We ran CCSD(T)//ωB97M-V on the gas-phase reaction Y(NEtMe)3 + H2O → Y(NEtMe)2(OH) + HNEtMe (remark: not checked against measurements; the saddle lies below the separated products; the reactants first form a complex; the barrier from the reactants' complex may be much higher) and found that its ΔH^‡ at 298 K for one step, referenced to isolated reactants is -89.8 kJ mol⁻¹. We ran hybrid DFT (HSE06) on missing O atom near the interface of amorphous Al2O3 with amorphous InGaZn4O7 (0.7 Å deep in a-Al2O3, measured from interface 1) (remark: one site in one model; one charge is only metastable; includes a wider rearrangement of the stack; this method missed its lab check) and found that its Fermi level above the amorphous InGaZn4O7 VBM at which charge states +1 and 0 have equal formation energy is 2.48 eV. When the reaction Mg(C5H5)2(g) → MgC5H5* + C5H5* (dissociative adsorption; MgC5H5 goes to the N atom and C5H5 to the In atom) at two bonded surface atoms (bare In and bare N) on clean InN (10-10) (1.61 nm² simulation cell) is calculated with r2SCAN+rVV10 (remark: the saddle covers only a later part of the step; the saddle may be that of another motion), the zero-point correction to the activation barrier (from an intermediate) is -0.02 eV and the zero-point correction to ETS, with the separated reactants as the zero of energy is -0.03 eV. When the fcc Ag Σ17[001](530) symmetric tilt GB is calculated with r2SCAN + Landauer transport (remark: this method missed its lab check), the AR is 0.134 fΩ m², the average reflection probability R is 10.7 % and the G/A (Landauer) is 0.8000 ×10¹⁵ S/m². We ran optB88-vdW//r2SCAN+rVV10 on the reaction [CH2O3S]H* + RuO4 → [CH2O3S]ORuO2(OH)* at a full inhibitor layer of methanesulfonic acid (bound by MeSO3H + NH2* → CH3SO3* + NH3; 3.4 per nm²) on amorphous Si3N4 with 4.3 NH2 and 4.3 NH per nm² (1.16 nm² cell) (remark: not checked against measurements; its edge-sharing tetrahedra may be unusually reactive; one patch of a glass that a learned potential made; the slab has a lower form) and found that its E(adsorbed products) − E(separated reactants) is -0.74 eV. We ran transition-state theory with Eckart tunneling on ωB97M-V//ωB97X-D3(BJ) on the gas-phase protolysis Al(CH3)3 + HCOOH → Al(HCOO)(CH3)2 + CH4 (remark: this method missed its lab check on rates; in ωB97M-V at 300 °C it's limited by collisions, so only an upper bound; overstated, as the saddle lies below the reactants) and found that its log10 P_rxn (per collision, T = 100 °C, high-pressure limit) is 0.0, its log10 P_rxn (per collision, T = 200 °C, high-pressure limit) is 0.0, its log10 P_rxn (per collision, T = 300 °C, high-pressure limit) is 0.0 and its log10 P_rxn (per collision, T = 400 °C, high-pressure limit) is -0.3. When the dissociation step *CNH2 → *NH2 + *C on the (111) facet of Al3Sc terminated by both Al and Sc is calculated with RPBE//rev-vdW-DF2 (remark: not checked against measurements; an adsorbed atom has sunk below the surface), the reaction energy relative to isolated adsorbed species, without coadsorbate interactions is -1.03 eV. We ran hybrid DFT (HSE06) on Al on Ga's site next to interstitial F in InGaZnO4 in P2/m (Ga and Zn ordered in rows, charge 0, spin 1/2, about C1 symmetry, nucleus: O with 1 Ga at 1.83 Å, 1 Al at 2.07 Å and 1 Zn at 2.20 Å, with the most spin) and found that its ¹⁷O HFC principal value Aii (lowest in magnitude) is 65.1 MHz, its principal component of A(¹⁷O) with the second-largest magnitude is 65.4 MHz, its largest-magnitude principal value of the ¹⁷O hyperfine tensor is -268 MHz and its core spin-polarisation contribution to A_iso(¹⁷O) is 95.4 MHz. When an O atom (of a hydroxyl; neighbours Zn at 1.96 Å (which has 3 O), Ga at 1.96 Å (5 O), Zn at 2.24 Å (5 O); H at 1.004 Å; 1.0 Å from the defect) at interstitial H (charge -1; as a hydroxyl; nearest metals Ga at 2.4 Å, Zn at 2.4 Å, Zn at 2.6 Å, Zn at 2.7 Å and Zn at 2.9 Å) in amorphous mixed oxide of indium, gallium and zinc in the atomic proportions 2:1:2 is calculated with HSE06 ΔSCF on r2SCAN geometries (remark: a learned potential made the glass; metals trap two of the electrons, and in HSE06 such forms are almost never as stable as charge +1; includes a lasting rearrangement of the glass; without the cell's charged background, about 0.2 eV higher per unit of positive charge), the core-electron binding energy shift ΔCEBE of O 1s from the O mean in the defect-free film is 0.70 eV. We ran DFT (r2SCAN) on heavily phosphorus-doped 3C-SiC (F-43m) with 1.56% silicon-site substitution (7.6×10²⁰ cm⁻³) (periodic dopants in charge state q = 0, undoped lattice parameters from r2SCAN, w/o SOC) (remark: not checked against measurements) and found that its Fermi energy measured from the bottom of the conduction band is 0.415 eV. When hexagonal HfPtGa in P-62c, hexagonal (relaxed using the r2SCAN functional) is calculated with LAK, the mean Fermi velocity vF is 2.75 ×10⁵ m/s. When the gas-phase dissociative electron attachment e⁻ + TaCl2(NMe2) → TaCl2 + NMe2⁻ is calculated with ωB97M-V//ωB97X-D3(BJ) (remark: not checked against measurements; a ground state's spin is unsure; spin-contaminated), the 0 K thermochemical threshold energy is 3.64 eV. We ran hybrid DFT (HSE06) on a vacant N site in AlN (charge 0, spin 1/2, about Cs symmetry, nucleus: Al with 4 N at 1.88 to 1.90 Å, 5.89 Å from the atom with the most spin, mean of 2 alike) (remark: the isotropic part lacks core polarization) and found that its smallest-magnitude principal value of the ²⁷Al hyperfine tensor is 8.66 MHz, its principal ²⁷Al hyperfine coupling of second-largest magnitude is 8.92 MHz and its principal ²⁷Al hyperfine coupling of largest magnitude is 11.8 MHz. We ran RPBE on r2SCAN+rVV10 geometries on single Ir atom on freestanding pristine monolayer 1H-MoTe2 (remark: not checked against measurements; a trap on the path costs more to leave) and found that its barrier to cross the sheet from its landing position is 0.36 eV. When the Σ3(55-7)/(-1-13)[1-10] asymmetric tilt GB in diamond cubic Si is calculated with DFT (PBEsol) (remark: from thin grains and few k-points, so it can be tenths of an eV off; a lower structure may exist; the boundary was relaxed in a higher electronic state), the highest occupied level relative to the bulk valence band maximum is -0.15 eV and the lowest unoccupied state energy referenced to the bulk conduction-band minimum is -0.27 eV. We ran r2SCAN with semicore states on an O atom (bonded to 3 Ga at 1.85 to 2.03 Å) in a-InGaO (In:Ga = 1:5) (defect-free, melt-quenched sample 2) (remark: such values missed their lab check; a learned potential made the glass) and found that its ¹⁷O C_Q is 5.63 MHz. When a 3-layer stack of MoSi2N4 in AbBcBbA BcCaCcB CbBaBbC stacking (stacking listed bottom to top, anions in uppercase) is calculated with r2SCAN+rVV10 (remark: not checked against measurements), the CBM weight on layer 2 from the bottom is 100 % and the CBM weight on layer 3 from the bottom is 0.00 %. When an ordered monolayer of the phosphonic acid C11H23O3P (R-PO(OH)2 → RPO3H* + H*, R = undec-10-enyl, H* on a surface anion) on unfunctionalized Cu2O(111) is calculated with BEEF-vdW on rev-vdW-DF2 geometries (remark: this kind of calculation missed its lab check; a non-stoichiometric surface may be more stable; at one density or more, not every molecule is bonded to the surface; at one density or more, protons moved, so the layer isn't quite the equation's product; at one density or more, includes a rearrangement of the surface), the surface coverage giving the lowest energy per molecule, out of 3.23 and 4.84 is 3.23 molecules/nm². We ran LAK on r2SCAN geometries on an O atom (neighbours Ga at 1.83 Å (which has 3 O), Zn at 1.94 Å (4 O), Zn at 1.97 Å (4 O); 2.73 Å from the defect) at an O vacancy (charge +1; the missing O was bonded to 1 In, 1 Ga and 2 Zn; nearest metals Zn at 1.8 Å, Ga at 1.9 Å, In at 2.2 Å, Zn at 2.4 Å and In at 3.4 Å) in amorphous In-Ga-Zn oxide (In:Ga:Zn = 1:1:2) (remark: not checked against measurements; a learned potential made the glass; it may ionize in a larger cell; this form is never the stable one in HSE06) and found that its ¹⁷O isotropic hyperfine coupling constant is -50.6 MHz, its smallest-magnitude principal component of the oxygen-17 hyperfine interaction is -39.6 MHz, its ¹⁷O hyperfine coupling Ayy (intermediate-magnitude principal value) is -39.9 MHz and its largest-magnitude principal value of the ¹⁷O hyperfine tensor is -72.4 MHz. When interstitial Ni in wurtzite BeO in P63mc is calculated with r2SCAN with HSE06 band edges (remark: a lower state may be missing; less sure for a partly filled d or f shell; the host's gap may be too narrow), the (+1/0) thermodynamic transition level above the valence band edge is 5.00 eV and the (+1/0) thermodynamic transition level below the conduction band edge is 4.56 eV. We ran DFT (r2SCAN) on Hg in R-3m (r2SCAN structure) (remark: the lattice has imaginary phonons at 295 K in one or more functionals) and found that its product of bulk resistivity and electron mean free path for current along a, with constant mean free path is 14.2 ×10⁻¹⁶ Ω m², its resistivity–mean free path product for transport along c, constant-λ approximation is 10.4 ×10⁻¹⁶ Ω m² and its ρ·λ (constant-MFP model, with ρ taken as 3/Tr σ) is 12.6 ×10⁻¹⁶ Ω m². When Si–N bond cleavage by aqueous NH2O⁻ in the silicon nitride cluster model Si(OH)3-NH2 (microsolvated by 3 extra waters, 1 mol/L etchant, associative route) is calculated with ωB97M-V/SMD//B3LYP-D4 (remark: this method missed its lab check; ωB97M-V's Si-N barriers are far below those from measured etch rates), the Δ‡G at 25 °C (greatest increase from the reactants or any preceding local minimum) is 44.7 kJ mol⁻¹, the decadic logarithm of the Eyring–Polanyi rate per bond in s⁻¹ at 25 °C with etchant at 1 mol dm⁻³ is 5.0 and the log k2 (Eyring, per bond, k2 in M⁻¹ s⁻¹, 25 °C, infinite dilution) is 8.7. We ran DFT (r2SCAN) on monoclinic (P21/c) ZrO2 with In on 12.5% of the cation sites and compensating vacancies on 3.12% of the O sites (stress-free, one quasi-random Zr28In4O62 cell) (remark: not checked against measurements) and found that its ⟨ε∞⟩ is 4.71. When c-C(CHCH3)CHCH(O)CHCH/Ru(10-11) is calculated with rev-vdW-DF2, the q_Bader(ads) is -1.03 e, the ΔΦ upon adsorption (1 adsorbate per 0.93 nm²) is -0.98 eV and the highest adsorbate normal-mode frequency (harmonic approximation) is 3051 cm^-1. We ran r2SCAN+rVV10 on rutile TiO2 with 1 Mg_Ti and 1 V_O per 8-f.u. cell (most energetically favorable configuration examined, (110) film with -2% biaxial misfit strain, symmetry Cm, ideal rutile parent-cell axes a ≤ b) (remark: this method missed its lab check; for one orientation of the dopants; the cell is polar, so this may be a frozen ferroelectric's response; r2SCAN+rVV10 missed a lab check of how strain shifts anatase's soft mode; undoped rutile TiO2 comes out much too soft) and found that its soft phonon frequency for polarization along a is 95 cm^-1, its polar soft-mode frequency ωSM along b is 95 cm^-1, its frequency of the c-polarised soft phonon is 165 cm^-1, its fraction of the a-axis ionic permittivity due to the soft mode is 0.31, its Δε_soft/ε_ion along b is 0.31 and its soft-mode fraction of the ionic dielectric constant along c is 0.20. When the reaction [C4H9O3P]H* + Ru(EtCp)2 → [C4H9O3P]Ru(EtCp)* + EtCpH (Ru(EtCp)2 = bis(ethylcyclopentadienyl)ruthenium) at a full inhibitor layer of butylphosphonic acid (bound by BuPO3H2 + OH* → PC4H10O3* + H2O; 0.7 per nm²) on methylated a-SiO2 (SiOCH model) with 2.8 Si-CH3 and 1.4 OH per nm² (in-plane cell area 1.45 nm², pressure of the gas 10 Pa) is calculated with transition-state theory on r2SCAN+rVV10 (remark: not checked against measurements; one patch of a glass that a learned potential made; the slab may have a lower form; with estimated vibrations), the base-10 logarithm of the product desorption rate constant in s⁻¹ at 250 °C is 7.1 and the log10 of the reaction probability per impingement at T = 250 °C is -16.2. We ran HSE06 on r2SCAN geometries on an O atom (bonded to 3 In and 1 Zn; 3.08 Å from the defect) at interstitial H (charge -1; as a hydroxyl; nearest metals Ga at 2.3 Å, Zn at 2.5 Å, Ga at 2.6 Å, In at 2.8 Å and In at 2.8 Å) in amorphous mixed oxide of indium, gallium and zinc in the atomic proportions 3:2:1 (remark: such values missed their lab check; a learned potential made the glass; metals trap two of the electrons, and in HSE06 such forms are almost never as stable as charge +1; includes a lasting rearrangement of the glass) and found that its ¹⁷O C_Q is 3.18 MHz. When the reaction Ru(tmm)(CO)3 → Ru(tmm)(CO)2* + CO (Ru(tmm)(CO)3 = tricarbonyl(trimethylenemethane)ruthenium) at a full inhibitor layer of acetic acid (bound by AcOH + OH* → C2H3O2* + H2O; 3.4 per nm²), less one molecule per cell, on amorphous WO3 with an OH density of 4.1 nm⁻², as a model of native W oxide (1.46 nm² periodic slab model) is calculated with r2SCAN+rVV10 (remark: not checked against measurements; one patch of a glass that a learned potential made; the separated products may be too high), the reaction energy from the separated reactants to the separated products is 0.93 eV. When solid C15H30N3S6Sb (SMILES CCN(CC)C(=S)[S][Sb]([S]C(=S)N(CC)CC)[S]C(=S)N(CC)CC) (molecular crystal, SG P21/c, 4 f.u./primitive cell, disordered structure treated as ordered) is calculated with rev-vdW-DF2 (remark: this method missed its lab check on differences between like compounds; this functional's sublimation energies depend on the pseudopotentials), the static energy of sublimation ΔE_sub, phonons and molecular vibrations excluded is 206.4 kJ mol⁻¹, the estimated sublimation enthalpy ΔH_sub at 298 K (static ΔE_sub − 2RT) is 201.4 kJ mol⁻¹, the energy required to separate the crystal into isolated molecules frozen at their crystal geometry is 220.9 kJ mol⁻¹ and the energy change on relaxing an isolated molecule from its crystal geometry is -14.5 kJ mol⁻¹. When CsCl-type RhIn in Pm-3m, cubic (relaxed using the r2SCAN functional) is calculated with LAK + Boltzmann transport with a constant mean free path (remark: the same calculation in r2SCAN missed its lab check; the lattice has imaginary phonons at 295 K in one or more functionals; the mean Hall coefficient's sign depends on the scattering that is assumed), the low-field Hall coefficient R0 at T = 295 K is -2.04 ×10⁻¹⁰ m³/C. We ran LAK on Cs7O in P-6m2 (r2SCAN structure) and found that its mean Fermi velocity vF is 3.56 ×10⁵ m/s. When *WO(C2H5)Cl3 → *WO(C2H4)Cl3 + *H over W(110) is calculated with harmonic transition-state theory on r2SCAN+rVV10//rev-vdW-DF2 (remark: the same calculation in rev-vdW-DF2 missed its lab check on barriers), the log10(kf/s⁻¹) at 200 °C is 4.5, the log10(kf/s⁻¹) at 300 °C is 5.7 and the log10(kf/s⁻¹) at 400 °C is 6.5.